{"compound": "ZrGeSi2O8", "space_group": "P3", "system": "at 4 GPa", "method": "GLLB-SC", "remark": "doubtful", "direction-averaged hole mass mh (harmonic mean) [mₑ]": 3.747}
{"compound": "ZnGe₂O₅", "space_group": "Cmcm", "method": "DFT-PBEsol", "remark": "doubtful", "direction-averaged hole mass mh (harmonic mean) [mₑ]": 1.276}
{"compound": "AlInCu₂O₄", "space_group": "C2/m", "system": "+1% biaxial strain parallel to (001), zero out-of-plane strain", "method": "DFT-PBEsol", "remark": "doubtful", "direction-averaged hole mass mh (harmonic mean) [mₑ]": 3.061}
{"compound": "Cs₂TiCl₆ (cesium hexachlorotitanate)", "space_group": "Fm3̄m", "system": "at 6 GPa", "method": "DFT-PBE", "remark": "doubtful", "direction-averaged hole mass mh (harmonic mean) [mₑ]": 1.464}
{"compound": "β-bismuth monoiodide", "system": "biaxial ε∥ = +3.6%, (100) plane", "method": "PBE+D3(BJ)", "remark": "doubtful: the gap is so narrow that the bands may be inverted", "direction-averaged hole mass mh (harmonic mean) [mₑ]": 0.177}
{"compound": "AlGaBN₃", "space_group": "P3m1", "method": "DFT-PBE", "direction-averaged hole mass mh (harmonic mean) [mₑ]": 0.787}
{"compound": "HfSnO4", "space_group": "Pmn21", "system": "at 20 GPa", "method": "DFT (r2SCAN)", "direction-averaged hole mass mh (harmonic mean) [mₑ]": 2.146}
{"compound": "ordered Sn₀.₅Si₀.₅C", "space_group": "P6₃mc", "method": "PBE+D3(BJ)", "direction-averaged hole mass mh (harmonic mean) [mₑ]": 0.479, "shear modulus (VRH average) [GPa]": 116.3, "Hill Young's modulus EH [GPa]": 279.8, "second-order elastic constant C11 [GPa]": 321.4, "second-order elastic constant C12 [GPa]": 83.21}
{"compound": "TiSiC2", "space_group": "R3m", "system": "-1% biaxial strain in the (0001) plane", "method": "optB88-vdW", "direction-averaged hole mass mh (harmonic mean) [mₑ]": 1.424, "strain energy [meV/atom]": 2.910, "⟨σ∥⟩ (tension positive) [GPa]": -3.945}
{"compound": "wurtzite boron phosphide", "space_group": "P6₃mc", "method": "DFT-PBEsol", "direction-averaged hole mass mh (harmonic mean) [mₑ]": 0.363}
{"compound": "YB₃O₆ (yttrium metaborate)", "space_group": "Ibam", "system": "biaxial ε∥ = -1.2%, (100) plane", "method": "DFT (r2SCAN)", "direction-averaged hole mass mh (harmonic mean) [mₑ]": 2.357, "strain energy [meV/atom]": 3.840, "⟨σ∥⟩ (tension positive) [GPa]": -5.365}
{"compound": "TiNa₄SiF₁₂", "space_group": "R3̄m", "method": "DFT (LDA)", "remark": "doubtful", "direction-averaged hole mass mh (harmonic mean) [mₑ]": 3.339}
{"compound": "SnGePCl", "system": "two-dimensional (2D) nanosheet, ε_biax = +0.75% in plane", "method": "DFT-PBE", "remark": "doubtful", "direction-averaged hole mass mh (harmonic mean) [mₑ]": 0.485}
{"compound": "Ga₄Tl₄S₃Se₅", "space_group": "P3m1", "method": "r2SCAN+D3(BJ)", "direction-averaged hole mass mh (harmonic mean) [mₑ]": 0.335}
{"compound": "ScNbO4", "space_group": "P-4m2", "system": "at 12 GPa", "method": "DFT-PBE", "direction-averaged hole mass mh (harmonic mean) [mₑ]": 1.115}
{"compound": "Mg2CdO3", "space_group": "Immm", "system": "-1.5% biaxial strain in the (001) plane", "method": "optB88-vdW", "remark": "doubtful", "direction-averaged hole mass mh (harmonic mean) [mₑ]": 1.311}